With DFT (PBEsol), we obtain for NaTlIn2Cl4 in P2/m (remark: doubtful) a CBM effective mass of 0.37 m_0.

Calculations on Ge3NbO8 in Cmmm (on the lattice of Hf3NbO8) with DFT (PBEsol) yield a mean nearest-neighbour (NN) spacing of 2.155 Å and an average Ge-site bond length (8 nearest neighbors) of 2.172 Å.

With PET-MAD-S 1.6 (machine-learned potential), we obtain for Sc2ZnSb4 in P-4m2 an elastic tensor component C44 of 30.34 GPa, a Poisson's ratio (Voigt–Reuss–Hill average) of 0.302, a longitudinal wave velocity of the polycrystalline aggregate of 3.966 km/s, a transverse wave speed cT in a polycrystalline solid of 2.112 km/s and a Debye characteristic temperature from elastic data of 243.1 K.

With r2SCAN meta-GGA, we obtain for NbV2C in Cmcm a computed bandgap of 0.00 eV.

Calculations on perfluoronaphthalene (C10F8) (external pressure of 1.5 GPa) with rVV10 (remark: doubtful) yield a CBM effective mass of 6.08 m_0.

With AM05, we obtain for Cr2AgSe4 in Fd-3m (spins tetrahedral) a net spin moment of 0.00 μB/atom.

With r2SCAN meta-GGA, we obtain for ordered Hf0.25Zr0.75P in P-3m1 (ordered P-3m1 structure with 5% unlike-atom pairs) a ΔHf of -1.53 eV atom⁻¹.

Calculations on Zr6WPd in I4/mmm with SevenNet-0 (machine-learned potential) yield an elastic tensor component C44 of 5.88 GPa, a Poisson's ratio (Voigt–Reuss–Hill average) of 0.456, a longitudinal wave velocity of the polycrystalline aggregate of 3.778 km/s, a transverse wave speed cT in a polycrystalline solid of 1.080 km/s and a Debye characteristic temperature from elastic data of 131.9 K.